First-principles data

Within PBEsol, hcp zinc (space group P6₃/mmc) (remark: doubtful) is found to have a phonon-induced electrical resistivity parallel to the basal plane at 300 K of 5.251 micro-ohm cm, a ρ_ph(300 K) along c of 5.699 micro-ohm cm and an electron-phonon coupling constant λ of 0.391. When Zn (P63/mmc) is measured, the resistivity is 5.9 μΩ cm (hexagonal, single crystal, in the basal plane, 298 K), the resistivity is 6.1 μΩ cm (single crystal, along c) and the electron–phonon coupling constant is 0.38 (by McMillan's formula, from Tc and Debye temperature, mu* = 0.1).